γ-MoC (space group P-6m2), (11-20) surface, 10.2 Å film
functional: rSCAN
work function: 4.32 eV
experimental value: MoC (phase not stated): work function 3.8 eV

Fe5Ni(010) surface (space group Cmmm), 18.1 Å thick film
functional: DFT (PBE)
work function: 4.73 eV

SnSiO4 (space group Cmmm)
functional: MACE-MPA-0 (machine-learned potential)
B_0: 227 GPa

ordered Ge0.5Si0.5O2 (space group Cmmm), silicon-site gallium, in-plane biaxial strain of +1%, (001)-oriented ({001} in the tetragonal setting), 1 of 4 sites doped
functional: DFT (PBE)
calculated largest gap near E_F: 2.304 eV
calculated E_gap (HOMO-LUMO): 0.000 eV